First-principles data

1. MoO₂Cl₂ (Cmc2₁): hybrid DFT (HSE06) computed smallest direct band-gap energy Eg,dir 3.47 eV, computed band gap including spin-orbit coupling 3.46 eV
2. Al₅Zn₃La₂ (P4mm): DFT (PBEsol) density 5.17 g cm⁻³, ΔE vs. competing phases -6 meV/atom, density of states at the Fermi level 0.28 per eV per atom
3. GaRu₂P (P2₁): DFT (r2SCAN) magnetic moment 0.00 Bohr magnetons per atom
4. InK₅Se₄ (P2₁/m), (023) face: r2SCAN+rVV10 (remark: may be polar) surface energy 0.35 J/m2
5. V₂Ti₄Bi₃K₃O₁₈ (P2): DFT (r2SCAN) volume 13.2 Å³/atom
6. Ca₆CBi₂ (P4/mmm): DFT (r2SCAN) computed band-gap energy 0.17 eV
7. Ho3Mn2Cu7 (R-3m): revTPSS volume 15.3 Å³/atom
8. HfZnO₃ (R3̄c): r2SCAN+rVV10 magnetic moment 0.00 Bohr magnetons per atom
9. NaNbO2 (P-6m2), temperature: 300: Boltzmann equation in the hybrid HSE06 average lattice thermal conductivity at 300 K (HSE06) 31.6 W m⁻¹ K⁻¹, phonon thermal conductivity κph in the direction where it is lowest, from the Boltzmann equation with HSE06 at 300 K 9.85 W m⁻¹ K⁻¹, max-to-min anisotropy ratio of the phonon thermal conductivity at 300 K from HSE06 BTE calculations 4.31, average phonon linewidth-to-frequency ratio at 300 K from the Boltzmann transport equation with HSE06 0.97 %, coherence (tunnelling) conductivity normalised to total κL at 300 K (HSE06 + BTE) 0.35 %
10. Bi₂MgO (Pmna): DFT (r2SCAN) density 8.58 g cm⁻³, ΔE vs. competing phases 218 meV/atom, cohesive energy (E_coh) 3.55 eV per atom, density of states at the Fermi level 0.11 per eV per atom
11. ZrTeSe₂ (Pmn2₁), carriers: both: hybrid DFT (HSE06) HSE06 electron effective mass along the lightest direction 0.10 m0, me* (HSE06, heaviest direction) 2.80 m0, electron density-of-states effective mass (HSE06) 1.19 m0, assured electron density-of-states effective mass (HSE06) 1.19 m0, Nv*K* (electrons, HSE06) 8.9, assured n-type complexity factor calculated with the HSE06 hybrid functional 8.9
12. stannite-type CdCu₂SiTe₄, temperature: 600, bands: hse06, carriers: holes, doping: 19: r2SCAN's bands fitted to HSE06's (with spin-orbit coupling) Eg of the adopted band structure in HSE06 with spin-orbit interaction 1.08 eV
13. Sn₂Rh₃Ge (P6̄2m): DFT (r2SCAN) density 9.16 g cm⁻³, ΔE vs. competing phases 77 meV/atom, cohesive energy (E_coh) 4.91 eV per atom, density of states at the Fermi level 0.27 per eV per atom
14. WNbGeSi₃ (P4mm): DFT (r2SCAN) bulk modulus B0 196 GPa
15. ZnAl3As3S (Pmn21), gap: own, wavelength: 589, thickness: 500: r2SCAN with independent particles and HSEsol's gap, at long wavelengths zero-frequency IPA refractive index n(0) 2.76, long-wavelength birefringence in the independent-particle approximation 0.020
16. PdRhLiSb (P4/nmm): DFT (r2SCAN) volume 15.2 Å³/atom
17. VO₂Cl (Pnma), gap: HSE06, wavelength: 589, thickness: 500: an independent-particle absorption spectrum (r2SCAN+rVV10, shifted to HSE06's gap) computed absorption onset offset E_onset − Eg 0.10 eV, n at 589 nm 2.31, Δn(589 nm) 0.251
18. Y₆C₂O₂N (C2/m): DFT (r2SCAN) magnetic moment 0.00 Bohr magnetons per atom
19. TcZr₈ (R32): DFT (r2SCAN) formation energy from the elements 0.02 eV per atom
20. MoSrO₄ (P2₁/c): r2SCAN+U bulk modulus B0 48 GPa [experiment: MoSrO4 (I41/a): bulk modulus = 73 GPa]
21. ScSbSe3 (R3m): evGW0 from r2SCAN minimum vertical QP gap in eigenvalue-only self-consistent GW with fixed W (evGW0) 1.39 eV
22. KBaPrTeS2 (Cmcm): hybrid DFT (HSE06) (remark: 4f levels left out) computed smallest direct band-gap energy Eg,dir 1.25 eV, computed band gap including spin-orbit coupling 1.15 eV
23. rutile HfO₂ (P4₂/mnm), temperature: 300, grain: 20: Boltzmann equation in r2SCAN r2SCAN BTE lattice thermal conductivity at 300 K, averaged over x, y and z 26.39 W m⁻¹ K⁻¹, smallest principal value of the lattice thermal conductivity tensor at 300 K from the Boltzmann transport equation with r²SCAN 22.34 W m⁻¹ K⁻¹, anisotropy factor κ_lat(max)/κ_lat(min) at T = 300 K from the BTE with the r2SCAN meta-GGA 1.54, mean fractional phonon linewidth at T = 300 K from r²SCAN Boltzmann transport calculations 1.42 %, fraction of the phonon thermal conductivity carried by interband tunneling at 300 K (r2SCAN BTE) 0.80 %, direction-averaged κL (r2SCAN, 300 K, 20 nm grains) 8.9 W m⁻¹ K⁻¹ [experiment: HfO2 (monoclinic, P21/c): thermal conductivity = 1.14 W/(m K)]
24. Hf₅Ge₃C (P6₃/mcm), (101̄0) face: DFT (r2SCAN) vacuum work function 4.40 eV
25. BeTe (P4₂/mnm): r2SCAN+rVV10 density 4.83 g cm⁻³, ΔE vs. competing phases 77 meV/atom, cohesive energy (E_coh) 3.58 eV per atom [experiment: BeTe (F-43m): cohesive energy = 661 kJ/mol, or 3.43 eV per atom (heats of formation); BeTe (zincblende, F-43m): density = 5.09 g/cm³ (calculated (X-ray) density)]
26. KCsS (F4̄3m): r2SCAN+rVV10 bulk modulus B0 22 GPa
27. Pt₃Ca₂O₈ (R3̄m), temperature: 300: Boltzmann equation in PET-MAD, on a structure that the potential relaxed and DFT didn't average κL at 300 K (MLIP, BTE) 21.83 W m⁻¹ K⁻¹, lattice thermal conductivity along the most conductive direction at 300 K from the Boltzmann transport equation with a machine-learned potential 26.04 W m⁻¹ K⁻¹, smallest eigenvalue of κ_lat (ML potential, phonon BTE, T = 300 K) 13.40 W m⁻¹ K⁻¹, lattice thermal conductivity anisotropy ratio κ_max/κ_min at 300 K (BTE, machine-learned potential) 1.94, Tr(κL)/3 of the isotope-pure crystal at 300 K from the phonon Boltzmann equation with an ML interatomic potential 22.05 W m⁻¹ K⁻¹, avg. phonon linewidth/frequency (300 K, BTE, ML potential) 0.78 %
28. USi₃ (Pm3̄m), (211) face: DFT (r2SCAN) surface energy 1.47 J/m2
29. BiY₃Te₂ (Immm), spin-orbit: if heavy: the bands' velocities (r2SCAN, with PBEsol's spin-orbit correction) plasma frequency ωp (r²SCAN, with any spin-orbit correction) 4.59 eV
30. NiTm₂Ge₆ (Cmce): DFT (r2SCAN) root-mean-square Fermi speed ⟨v_F²⟩^(1/2) 4.24 10⁵ m/s, middle plasma frequency divided by the lowest 1.7
31. LaGeBO5 (P31): DFT (r2SCAN) magnetic moment 0.00 Bohr magnetons per atom
32. alpha-WLa₂O₆: r2SCAN, Reuss's bound at 300 K r2SCAN Reuss-averaged bulk modulus at 300 K 124.3 GPa